Computed values

crystal; system; functional; remark; result
a-InGaZnO4 at a low density of 5.53 g/cm³; O atom (bonded to 1 In and 2 Ga at 1.85 to 2.16 Å), defect-free, melt-quenched sample 2; HSE06 on r²SCAN geometries; "such values missed their lab check; a learned potential made the glass"; quadrupole coupling C_Q of ¹⁷O 4.42 MHz
In-Ga-O in the amorphous phase (In:Ga at. ratio 3:1); "O atom (bonded to 2 In and 1 Ga; 3.47 Å from the defect) at interstitial H (charge -1; as H on metal; nearest metals In at 1.8 Å, In at 2.0 Å, Ga at 2.8 Å, In at 3.0 Å and Ga at 3.7 Å)"; r²SCAN; "such values missed their lab check; a learned potential made the glass; usually not the lowest form at this charge"; "quadrupole coupling C_Q of ¹⁷O 5.59 MHz; field-gradient asymmetry η 0.09"
amorphous Ga2O3; "O atom (bonded to 3 Ga; 2.55 Å from the defect) at an O vacancy holding one H (charge -1; as H on metal; the missing O was bonded to 3 Ga; nearest metals Ga at 1.6 Å, Ga at 1.6 Å, Ga at 2.1 Å, Ga at 3.3 Å and Ga at 3.4 Å)"; LAK on r²SCAN geometries; "such values missed their lab check; a learned potential made the glass; metals trap two of the electrons, and in HSE06 such forms are almost never as stable as charge +1; the sign means little, as η is near 1"; quadrupole coupling C_Q of ¹⁷O -4.96 MHz
amorphous In-Ga-Zn oxide (In:Ga:Zn = 1:1:2); "O atom (bonded to 1 In, 1 Ga and 2 Zn; 3.79 Å from the defect) at an O vacancy holding one H (charge -1; as H on metal; the missing O was bonded to 2 In and 2 Zn; nearest metals Zn at 1.6 Å, In at 1.9 Å, Zn at 2.3 Å, In at 2.8 Å and Zn at 3.5 Å)"; r²SCAN; "such values missed their lab check; a learned potential made the glass; metals trap two of the electrons, and in HSE06 such forms are almost never as stable as charge +1"; "quadrupole coupling C_Q of ¹⁷O 3.59 MHz; field-gradient asymmetry η 0.85"
amorphous InGaZnO_x (In/Ga/Zn molar ratio 1/1/4); "O atom (bonded to 1 In, 1 Ga and 1 Zn; to 1 In, 1 Ga and 2 Zn without the defect; 1.74 Å from the defect) at an O vacancy (charge +2; the missing O was bonded to 1 In, 1 Ga and 1 Zn; nearest metals Ga at 1.9 Å, In at 2.1 Å, Zn at 2.3 Å, Zn at 3.2 Å and Zn at 3.3 Å)"; HSE06 on r²SCAN geometries; "such values missed their lab check; a learned potential made the glass; includes a lasting rearrangement of the glass"; quadrupole coupling C_Q of ¹⁷O 4.99 MHz
In-Zn-O in the amorphous phase (In:Zn at. ratio 1:5); "O atom (bonded to 2 In and 1 Zn; 3.09 Å from the defect) at an O vacancy (charge 0; the missing O was bonded to 3 In and 2 Zn; nearest metals In at 1.5 Å, Zn at 2.2 Å, Zn at 2.3 Å, In at 2.6 Å and In at 2.6 Å)"; LAK on r²SCAN geometries; "such values missed their lab check; a learned potential made the glass; the sign means little, as η is near 1"; quadrupole coupling C_Q of ¹⁷O 4.54 MHz
Ga-Zn-O in the amorphous phase (Ga:Zn at. ratio 5:1); "O atom (bonded to 1 Ga and 2 Zn; to 2 Ga and 1 Zn without the defect; 3.67 Å from the defect) at interstitial H (charge -1; as a hydroxyl; nearest metals Ga at 2.3 Å, Ga at 2.4 Å, Ga at 2.4 Å, Ga at 2.9 Å and Ga at 3.0 Å)"; LAK on r²SCAN geometries; "such values missed their lab check; a learned potential made the glass; metals trap two of the electrons, and in HSE06 such forms are almost never as stable as charge +1"; quadrupole coupling C_Q of ¹⁷O 3.41 MHz
amorphous InGaZnO_x (In/Ga/Zn molar ratio 1/2/1); "O atom (bonded to 3 Ga; 1.85 Å from the defect) at interstitial H (charge +1; as a hydroxyl; nearest metals Ga at 2.3 Å, Zn at 2.4 Å, Ga at 2.5 Å, Zn at 2.7 Å and Ga at 2.9 Å)"; r²SCAN; "such values missed their lab check; a learned potential made the glass; the sign means little, as η is near 1"; "quadrupole coupling C_Q of ¹⁷O -4.42 MHz; field-gradient asymmetry η 0.95"
In-Ga-O in the amorphous phase (In:Ga at. ratio 1:1); "O atom (bonded to 2 In and 1 Ga; to 3 In and 1 Ga without the defect; 2.21 Å from the defect) at interstitial H (charge +1; as a hydroxyl; nearest metals In at 2.6 Å, In at 2.7 Å, In at 2.7 Å, In at 3.0 Å and Ga at 3.0 Å)"; LAK on r²SCAN geometries; "such values missed their lab check; a learned potential made the glass; includes a lasting rearrangement of the glass"; quadrupole coupling C_Q of ¹⁷O 3.89 MHz
amorphous InGaZnO_x (In/Ga/Zn molar ratio 4/2/3); "O atom (bonded to 1 In, 1 Ga and 1 Zn; 3.28 Å from the defect) at an O vacancy holding one H (charge -1; as H on metal; the missing O was bonded to 2 In and 1 Zn; nearest metals In at 1.7 Å, In at 2.1 Å, Zn at 2.1 Å, In at 3.4 Å and In at 3.5 Å)"; LAK on r²SCAN geometries; "such values missed their lab check; a learned potential made the glass; metals trap two of the electrons, and in HSE06 such forms are almost never as stable as charge +1"; quadrupole coupling C_Q of ¹⁷O 3.93 MHz
amorphous InGaZnO_x (In/Ga/Zn molar ratio 10/1/1); "O atom (bonded to 3 In; 2.81 Å from the defect) at interstitial H (charge -1; as a hydroxyl; nearest metals In at 2.5 Å, In at 2.6 Å, In at 2.8 Å, In at 2.8 Å and Zn at 3.4 Å)"; r²SCAN; "such values missed their lab check; a learned potential made the glass; it may ionize in a larger cell; metals trap two of the electrons, and in HSE06 such forms are almost never as stable as charge +1"; "quadrupole coupling C_Q of ¹⁷O 4.99 MHz; field-gradient asymmetry η 0.43"
In-Ga-O in the amorphous phase (In:Ga at. ratio 1:2); "O atom (bonded to 2 In and 2 Ga; 2.74 Å from the defect) at interstitial H (charge -1; as a hydroxyl; nearest metals Ga at 2.5 Å, In at 2.6 Å, Ga at 2.6 Å, In at 2.8 Å and Ga at 2.9 Å)"; r²SCAN; "such values missed their lab check; a learned potential made the glass; metals trap two of the electrons, and in HSE06 such forms are almost never as stable as charge +1; includes a lasting rearrangement of the glass"; "quadrupole coupling C_Q of ¹⁷O 3.36 MHz; field-gradient asymmetry η 0.43"
amorphous InGaZnO_x (In/Ga/Zn molar ratio 2/1/3); "O atom (of a hydroxyl; neighbours Ga at 1.90 Å (which has 4 O), In at 2.61 Å (6 O); H at 0.984 Å; 0.98 Å from the defect) at interstitial H (charge +1; as a hydroxyl; nearest metals Ga at 2.4 Å, In at 2.6 Å, In at 2.7 Å, In at 2.8 Å and In at 3.1 Å)"; HSE06 on r²SCAN geometries; "such values missed their lab check; a learned potential made the glass; the sign means little, as η is near 1"; "quadrupole coupling C_Q of ¹⁷O 5.67 MHz; field-gradient asymmetry η 0.98"
amorphous InGaZnO_x (In/Ga/Zn molar ratio 1/3/2); "O atom (bonded to 1 In and 3 Zn; to 1 In and 2 Ga without the defect; 3.92 Å from the defect) at interstitial H (charge -1; as a hydroxyl; nearest metals Zn at 2.3 Å, Ga at 2.4 Å, Ga at 2.4 Å, In at 2.8 Å and In at 3.2 Å)"; HSE06 on r²SCAN geometries; "such values missed their lab check; a learned potential made the glass; metals trap two of the electrons, and in HSE06 such forms are almost never as stable as charge +1; includes a lasting rearrangement of the glass"; quadrupole coupling C_Q of ¹⁷O -4.71 MHz
amorphous In-Ga-Zn oxide (In:Ga:Zn = 5:1:3); "O atom (neighbours Ga at 1.86 Å (which has 4 O), Zn at 1.98 Å (4 O), In at 2.19 Å (6 O), In at 2.21 Å (5 O); 3.99 Å from the defect) at an O vacancy (charge 0; the missing O was bonded to 3 In and 1 Zn; nearest metals In at 1.7 Å, In at 1.9 Å, Zn at 2.2 Å, In at 2.7 Å and In at 3.5 Å)"; HSE06 on r²SCAN geometries; "such values missed their lab check; a learned potential made the glass"; "quadrupole coupling C_Q of ¹⁷O -3.23 MHz; field-gradient asymmetry η 0.34"
non-crystalline In2O3; "O atom (bonded to 4 In; 3.51 Å from the defect) at interstitial H (charge -1; as a hydroxyl; nearest metals In at 2.7 Å, In at 2.9 Å, In at 2.9 Å, In at 3.0 Å and In at 3.2 Å)"; LAK on r²SCAN geometries; "such values missed their lab check; a learned potential made the glass; the structure isn't a minimum in HSE06; it may ionize in a larger cell; metals trap two of the electrons, and in HSE06 such forms are almost never as stable as charge +1; includes a lasting rearrangement of the glass"; quadrupole coupling C_Q of ¹⁷O 1.12 MHz
Ga-Zn-O in the amorphous phase (Ga:Zn at. ratio 2:1); "O atom (bonded to 2 Ga and 1 Zn; 2.68 Å from the defect) at interstitial H (charge -1; as H on metal; nearest metals Zn at 1.6 Å, Zn at 1.7 Å, Zn at 2.4 Å, Zn at 2.8 Å and Ga at 3.5 Å)"; r²SCAN; "such values missed their lab check; a learned potential made the glass; usually not the lowest form at this charge; includes a lasting rearrangement of the glass"; "quadrupole coupling C_Q of ¹⁷O 4.07 MHz; field-gradient asymmetry η 0.50"
amorphous In-Zn oxide (In:Zn = 1:3); O atom (bonded to 1 In and 3 Zn at 1.93 to 2.20 Å), defect-free, quenched sample 4; r²SCAN with semicore states; "such values missed their lab check; a learned potential made the glass"; quadrupole coupling C_Q of ¹⁷O 2.32 MHz
amorphous InGaZnO_x (In/Ga/Zn molar ratio 2/1/2); "O atom (bonded to 2 In and 1 Zn; 3.37 Å from the defect) at interstitial H (charge -1; as a hydroxyl; nearest metals Zn at 2.3 Å, In at 2.5 Å, Zn at 2.5 Å, In at 2.6 Å and Ga at 2.7 Å)"; r²SCAN; "such values missed their lab check; a learned potential made the glass; it may ionize in a larger cell; metals trap two of the electrons, and in HSE06 such forms are almost never as stable as charge +1; includes a lasting rearrangement of the glass"; "quadrupole coupling C_Q of ¹⁷O -2.04 MHz; field-gradient asymmetry η 0.88"
amorphous InGaZnO_x (In/Ga/Zn molar ratio 1/4/1); O atom (bonded to 2 Ga and 1 Zn at 1.84 to 1.97 Å), defect-free, melt-quenched sample 1; LAK on r²SCAN geometries; "such values missed their lab check; a learned potential made the glass"; quadrupole coupling C_Q of ¹⁷O 4.05 MHz
amorphous InGaZnO_x (In/Ga/Zn molar ratio 1/3/6); "O atom (bonded to 2 In, 1 Ga and 1 Zn; 2.82 Å from the defect) at interstitial H (charge -1; as a hydroxyl; nearest metals Zn at 2.4 Å, Zn at 2.7 Å, In at 2.7 Å, In at 2.7 Å and In at 2.8 Å)"; HSE06 on r²SCAN geometries; "such values missed their lab check; a learned potential made the glass; metals trap two of the electrons, and in HSE06 such forms are almost never as stable as charge +1; includes a lasting rearrangement of the glass"; quadrupole coupling C_Q of ¹⁷O -2.18 MHz
amorphous InGaZnO_x (In/Ga/Zn molar ratio 2/1/1); "O atom (bonded to 2 In, 1 Ga and 1 Zn; 3.52 Å from the defect) at an O vacancy holding one H (charge +1; as H on metal; the missing O was bonded to 3 In and 1 Zn; nearest metals Zn at 1.9 Å, In at 2.1 Å, In at 2.5 Å, In at 2.6 Å and Zn at 3.5 Å)"; LAK on r²SCAN geometries; "such values missed their lab check; a learned potential made the glass"; quadrupole coupling C_Q of ¹⁷O 2.23 MHz
In-Zn-O in the amorphous phase (In:Zn at. ratio 5:1); "O atom (bonded to 3 In; 3.11 Å from the defect) at an O vacancy holding one H (charge +1; as H on metal; the missing O was bonded to 3 In; nearest metals In at 2.1 Å, In at 2.3 Å, In at 2.5 Å, In at 3.1 Å and In at 3.2 Å)"; r²SCAN; "such values missed their lab check; a learned potential made the glass"; "quadrupole coupling C_Q of ¹⁷O 8.06 MHz; field-gradient asymmetry η 0.31"
amorphous InGaZnO_x (In/Ga/Zn molar ratio 2/2/1); O atom (bonded to 1 In and 2 Ga at 1.85 to 2.09 Å), defect-free, melt-quenched sample 6; HSE06 on r²SCAN geometries; "such values missed their lab check; a learned potential made the glass"; quadrupole coupling C_Q of ¹⁷O 5.37 MHz
amorphous InGaZnO_x (In/Ga/Zn molar ratio 3/1/2); "O atom (bonded to 2 Ga and 2 Zn; 3.57 Å from the defect) at an O vacancy holding two H (charge 0; as two H on metals; the missing O was bonded to 2 In, 1 Ga and 1 Zn; nearest metals In at 2.1 Å, In at 2.1 Å, Ga at 2.3 Å, Zn at 2.8 Å and Ga at 3.3 Å)"; r²SCAN; "such values missed their lab check; a learned potential made the glass; includes a lasting rearrangement of the glass"; "quadrupole coupling C_Q of ¹⁷O -3.57 MHz; field-gradient asymmetry η 0.61"
Ga-Zn-O in the amorphous phase (Ga:Zn at. ratio 1:5); "O atom (bonded to 1 Ga and 3 Zn; 3.37 Å from the defect) at interstitial H (charge +1; as a hydroxyl; nearest metals Zn at 2.3 Å, Zn at 2.4 Å, Zn at 2.5 Å, Zn at 2.7 Å and Zn at 2.7 Å)"; LAK on r²SCAN geometries; "such values missed their lab check; a learned potential made the glass; includes a lasting rearrangement of the glass"; quadrupole coupling C_Q of ¹⁷O -3.04 MHz
amorphous InGaZnO_x (In/Ga/Zn molar ratio 4/1/1); "O atom (bonded to 1 In and 2 Ga; 3.12 Å from the defect) at interstitial H (charge -1; as H on metal; nearest metals In at 1.8 Å, Zn at 2.1 Å, In at 2.6 Å, Zn at 2.8 Å and In at 3.0 Å)"; r²SCAN; "such values missed their lab check; a learned potential made the glass; usually not the lowest form at this charge"; "quadrupole coupling C_Q of ¹⁷O 5.01 MHz; field-gradient asymmetry η 0.42"